{"formula": "hexagonal Ga2RhY6", "sg": "P-62m, #189", "xc": "r2SCAN", "bulk modulus [GPa]": 65}
{"formula": "C34H26Co2N8O10", "sg": "P-1", "xc": "r2SCAN+rVV10", "net magnetic moment [μB per atom]": 0.00}
{"formula": "tetragonal Pd2ScSi2", "sg": "I4/mmm, #139", "xc": "r2SCAN", "elastic constant (C11) [GPa]": 190, "elastic constant (C12) [GPa]": 99.2, "elastic constant (C13) [GPa]": 135, "elastic constant (C33) [GPa]": 240, "elastic constant (C44) [GPa]": 55.2, "elastic constant (C66) [GPa]": 42.0}
{"formula": "LaAcNi2Sb2", "sg": "P-3m1", "xc": "HSE06", "computed band gap with spin-orbit coupling [eV]": 0.00}
{"formula": "tetragonal IrNi2Zr", "sg": "P4/mmm, #123", "xc": "r2SCAN", "remark": "metallic, and in good metals electrons carry most of the heat", "bulk over shear modulus": 2.09, "longitudinal sound speed [km/s]": 5.38, "transverse sound speed [km/s]": 2.91, "mean sound speed [km/s]": 3.24, "Debye temperature [K]": 403, "minimum lattice thermal conductivity [W/(m K)]": 1.1}
{"formula": "RuAgSb6", "sg": "C2/m", "xc": "r2SCAN+rVV10", "mean Bader charge (Ru) [e]": -0.48, "mean Bader charge (Ag) [e]": -0.22, "mean Bader charge (Sb) [e]": 0.12}
{"formula": "hexagonal AlTa2B", "sg": "P63/mmc, #194", "xc": "r2SCAN", "states at Fermi level with spin-orbit coupling [per eV per atom]": 0.24, "cohesive energy with spin-orbit coupling [eV/atom]": 6.73}
{"formula": "triclinic Au3Se5", "sg": "P1, #1", "xc": "r2SCAN+rVV10", "states at Fermi level with spin-orbit coupling [per eV per atom]": 0.07}
{"formula": "Ir7Sn4B3", "sg": "P63/m", "xc": "r2SCAN", "mean Bader charge (Ir) [e]": -0.58, "mean Bader charge (Sn) [e]": 0.84, "mean Bader charge (B) [e]": 0.22}
{"formula": "CrRhO4", "sg": "Cmmm", "xc": "r2SCAN+U", "mean interband ε2 from 800 to 2500 nm": 13}
{"formula": "tetragonal Al3La4O10", "sg": "I4/mmm, #139", "xc": "r2SCAN", "mean Bader basin volume (La) [Å³]": 17.7, "mean Bader basin volume (Al) [Å³]": 3.1, "mean Bader basin volume (O) [Å³]": 11.8}
{"formula": "tetragonal AlAu6La", "sg": "P4/mmm, #123", "xc": "r2SCAN", "electrons per atom (filled shells, La 5d)": 2.1, "band centre from the Fermi level (filled shells, La 5d) [eV]": -2.90, "electrons per atom (filled shells, La 4f)": 0.2, "band centre from the Fermi level (filled shells, La 4f) [eV]": -2.45, "electrons per atom (filled shells, Au 5d)": 9.7, "band centre from the Fermi level (filled shells, Au 5d) [eV]": -4.74}